Simulation summary

TASK gives Al1 As2 B1 Ga1 In1 N2 (space group #1) (remark: doubtful: the gap is so narrow that the bands may be inverted) a directionally averaged hole effective mass (harmonic mean) of 0.427 m_e. PBEsol predicts that ordered Sn₀.₂₅Ge₀.₁₂₅Si₀.₆₂₅ (space group #156) (+0.8% biaxial strain in the (0001) plane) has a strain-induced change in total energy of 1.480 meV/atom and an avg. in-plane stress (+ = tension) of 1.277 GPa. optB88-vdW gives P₂Se₅ (diphosphorus pentaselenide) (space group #43) a calculated lowest direct bandgap of 1.825 eV. vdW-DF-cx predicts that Al2 In1 N3 (space group #119) (+1% biaxial strain in the (001) plane, other dimensions held) has a calculated energy band gap of 1.80 eV. PBEsol predicts that Al1 As2 In3 Sb2 (space group #156) (+2% uniaxial strain along [0001]) has a strain-induced change in total energy of 3.274 meV/atom and a uniaxial tensile stress (negative in compression) of 1.758 GPa. PET-OMAD-S+D3(BJ) (machine-learned potential) predicts that ordered In₀.₈Ga₀.₂P (space group #44) has a ΔEf of -0.19 eV atom⁻¹. MS2 predicts that Al2 Ba1 Ga1 Si1 (space group #107) (remark: doubtful: it includes the strain energy of another functional's geometry) has an energy relative to the composition-weighted average of BaGa₃Si and BaAl₃Si in their I4mm forms of 0.237 meV/atom. PBEsol gives Al4 Ge4 Sc3 Y1 (space group #8) an electronic DOS in a window of about ±0.4 eV centered on the Fermi energy of 0.338 states/eV per atom, a GH of 57.72 GPa, an E_VRH of 143.4 GPa, a maximum phonon frequency at Γ (simulation cell) of 352.0 cm-1, an energy relative to the composition-weighted average of ScAlGe and YAlGe in their Cmcm forms of 10.68 meV/atom and a VRH Poisson's ratio of 0.242. HSE06 predicts that Al1 Au1 Ca1 Zn1 (space group #36) has a calculated energy band gap of 0.00 eV. r²SCAN+D3(BJ) predicts that Hf4 S5 Se5 Zr1 (space group #156) has a mean atomic volume of 23.8 Å^3/atom. HSE06 gives Al1 Ni6 Zr1 (space group #123) (+3% biaxial strain in the (110) plane) an electronic DOS in a window of about ±0.2 eV centered on the Fermi energy of 0.515 states/eV per atom, a strain-induced change in total energy of 21.39 meV/atom and an avg. in-plane stress (+ = tension) of 9.293 GPa. r2SCAN predicts that MgPb2SnSe4 (space group C2/m) (at 2 GPa) has a calculated lowest direct bandgap of 0.743 eV. PBEsol predicts that La1 Mg1 Ni2 (space group #166) (on the lattice of LaNi2In) has an electronic DOS in a window of about ±0.2 eV centered on the Fermi energy of 0.647 states/eV per atom, a ⟨vF⟩ of 3.435 10⁵ m/s, a direction-averaged ωp of 3.840 eV, an intraband plasma energy for polarisation parallel to the basal plane of 4.276 eV, a ⟨ρλ⟩ (orientational average) of 14.46 10⁻¹⁶ Ω m² and an in-plane ρλ product of 12.13 10⁻¹⁶ Ω m². PBEsol predicts that LuInNb2O8 (space group Cm) has a mean atomic volume of 14.4 Å^3/atom. r²SCAN+rVV10 predicts that Hf2 S4 Se2 Ti1 (space group #8) (remark: doubtful) has a me* of 0.68 m_e. r2SCAN predicts that RbMgH2F (space group P4/mmm) (+2.25% uniaxial strain along [110], other dimensions held) has a frequency of the lowest Γ-point optical mode (negative values denote imaginary frequencies) of 147.4 cm-1, an average electronic part of the relative permittivity of 2.848 and a mean long-wavelength refractive index of 1.688.